HfZrO4 in P21, Cu on Hf's site, an ordered alloy / DFT-HSE06 / distance from the Cu atom to its nearest neighbour, O (charge +3) 1.79 Å / displacement of the Cu atom from the lattice site (charge +3) 0.94 Å / distance from the Cu atom to its nearest neighbour, O (charge +1) 1.90 Å / displacement of the Cu atom from the lattice site (charge +1) 0.46 Å / distance from the Cu atom to its nearest neighbour, O (charge -1) 1.93 Å / displacement of the Cu atom from the lattice site (charge -1) 0.33 Å
C-type scandia, interstitial copper atom / DD-RSH-CAM (remark: this charge state isn't settled) / distance from the Cu atom to its nearest neighbour, O (charge +3) 1.98 Å / distance from the Cu atom to its nearest neighbour, O (charge +2) 2.00 Å / distance from the Cu atom to its nearest neighbour, O (charge +1) 2.10 Å
hafnia in No. 29, copper substitutional on hafnium / DFT-r2SCAN / distance from the Cu atom to its nearest neighbour, O (charge -1) 1.97 Å / displacement of the Cu atom from the lattice site (charge -1) 0.30 Å / distance from the Cu atom to its nearest neighbour, O (charge -3) 1.90 Å / displacement of the Cu atom from the lattice site (charge -3) 0.97 Å
macedonite (PTO), interstitial copper atom / DFT-r2SCAN / distance from the Cu atom to its nearest neighbour, O (charge +3) 1.83 Å / distance from the Cu atom to its nearest neighbour, O (charge +2) 1.91 Å / distance from the Cu atom to its nearest neighbour, O (charge +1) 2.04 Å